Calculated properties

optB88-vdW//r2SCAN+rVV10 run on a-HfO2 (6.7 OH/nm²), tetrakis(dimethylamido)hafnium adsorbed on a full inhibitor layer of CF3COOH (bound by CF3COOH + OH* → C2O2F3* + H2O; 4.2 per nm²), cell footprint 1.19 nm² (remark: not checked against measurements; one patch of a glass that a learned potential made) finished: molecular E_ads, negative for exothermic adsorption = -1.01 eV
RPBE//r2SCAN+rVV10 run on bare TiN(100), reaction C5H13O2Si* + H2O → C5H14O3Si + H* at a full inhibitor layer of trimethoxy(propyl)silane (bound by Si(nPr)(OMe)3 → SiC5H13O2* + CH3O*; 1.7 per nm²), 1.78 nm² cell (remark: r2SCAN+rVV10 missed its lab check on layers' densities and losses; other bonds change too) finished: barrier height measured from the adsorbed state = 1.18 eV, ΔETS (vs. separated reactants) = 1.02 eV, E(separated products) − E(separated reactants) = -1.48 eV